Compound	Symmetry	System	Theory	Result	measured
RbCr5S8	C2/m, No. 12	biaxial ε∥ = +1%, (001) plane	GGA-PBEsol	net magnetic moment 1.07 μB/atom	-
manganese aluminum	Pm-3m, No. 221	-	r²SCAN	volume 13.8 Å³/atom	-
Mn2Pd3Al	P4mm	spins alternating (110) planes	MS-PBEl	net magnetic moment 0.00 μB/atom	-
α-cristobalite silicon(IV) oxide	-	sheared by +3% between the [001] and [110] axes	HSE	mean electron effective mass 0.55 m_e	SiO2 (amorphous): electron mass = 0.5 m_e (film, tunnelling effective mass, thermally grown thin oxide, Fowler-Nordheim tunnelling)